Simulation summary

Calculations on 1L CuBiP2Se6 (CuInP2S6 prototype) (uniform polarization reversal at fixed lattice, starting with the dipole pointing up, s is the path length over all atoms) with r²SCAN+rVV10 (remark: not checked against measurements) yield a mobile-cation height above the midplane at s = 0.33 Å of 1.02 Å, a mobile-cation height above the midplane at s = 0.71 Å of 0.74 Å, a mobile-cation height above the midplane at s = 1.01 Å of 0.54 Å, a mobile-cation height above the midplane at s = 1.29 Å of 0.40 Å, a mobile-cation height above the midplane at s = 1.79 Å of 0.16 Å and a mobile-cation height above the midplane at s = 2.13 Å of 0.00 Å.